[PBE+U] Pb3HfZrTiO9 (P3m1): ΔE_mix vs. P3m1 Pb3Zr2TiO9 and P3m1 Pb3Hf2TiO9 = 0.533 meV/atom